{"formula": "Si: silicon with 3 H added and 1 Si removed, in charge state +1, structure 83cca1", "xc": "PBEsol", "energy change from the start [eV]": -2.94}